Q: What does LDA+SOC give for Fr2KYI6 (Fm-3m, #225) (remark: doubtful)?
A: The electron effective mass is 0.91 m_e.

Q: What does rVV10 give for Al2S2ClBr (Cm, #8)?
A: The volume is 25.0 Å³/atom.